First-principles data

ordered Mg₀.₅Zn₀.₅Hf₂N₃I (No. 139) by DFT (r2SCAN) => formation energy referenced to the P4/mmm phases of MgHf₂N₃I and ZnHf₂N₃I -0.289 meV per atom